Within DFT-HSE06, a Si dangling bond (backed by three Si, a model of the Pb1 centre) with added Br near the interface of SiO2 on Si(001) (0.7 Å into the Si from interface 2) (remark: one site in one model; shallow levels aren't counted; a lower structure may be missing) is found to have a stable charge state throughout the Si band gap of 0.00 e.

Within RPBE ΔSCF on r²SCAN+rVV10 geometries, an N atom (bonded to N and C, and to 2 Ru of the surface) of intact adsorbed benzotriazole on clean Ru(0001) (0.99 nm⁻² coverage) (remark: not checked against measurements) is found to have a core-level N 1s binding-energy shift (relative to N bonded to N and C in gaseous benzotriazole, after adding the adsorbate-free surface's work function) of -1.30 eV.

the reaction SiN(CH3)2* → N(CH3)2* + Si* on Si-terminated PtSi(011) (axes b < a < c) was studied in rev-vdW-DF2 (remark: this method missed its lab check), where its activation energy (E_a) relative to the adsorbed reactant state equals 0.20 eV.

CoSi thermal ALD with alternating Co2(CO)8 and Si3H8 pulses, Co2(CO)8 first, on CoSi(100) with mixed Co–Si termination (doses: 10 Pa for 2 s then 100 Pa for 10 s, with 5 s purges) was studied in a mean-field microkinetic model on rev-vdW-DF2 (worse than guessing on published processes) (remark: this model missed its lab check; growth from the precursor alone may be false; the model has no sink for the precursor's carbon, so any that stays limits growth; unlimited, CVD-like growth from an endless supply of gas, off the film's composition, with solid C favoured), where its net growth per cycle (GPC) of Co at 200 °C equals 7.5 atoms/nm², its net growth per cycle (GPC) of Si at 200 °C equals 15 atoms/nm², its net growth per cycle (GPC) of Co at 300 °C equals 4300 atoms/nm², its net growth per cycle (GPC) of Si at 300 °C equals 8600 atoms/nm², its net growth per cycle (GPC) of Co at 400 °C equals 160000 atoms/nm² and its net growth per cycle (GPC) of Si at 400 °C equals 310000 atoms/nm².